{"formula": "Mn(MeCp)(CO)3 adsorbed on α-cristobalite SiO2(101) with 4.9 single silanols per nm²", "case": "coverage 0.61 per nm², intact", "xc": "rev-vdW-DF2//r2SCAN+rVV10", "remark": "the same calculation in r2SCAN+rVV10 missed its lab check", "binding energy to the surface (negative if bound) [eV]": -0.65}